{"formula": "interstitial H near the Si3N4/GaN(1-100) interface", "case": "2.2 Å into the GaN from interface 2, bonded to 1 N at charge +1, bonded to 3 Ga at charge -1", "xc": "HISS", "remark": "one site in one model; its rebonding leaves an atom further out short of a bond; the defect moves or rebonds away from this site; the H stays a proton, with its electrons on the stack's own atoms; the same calculation in HSE06 missed its lab check", "U_eff (q = 0) [eV]": -0.38}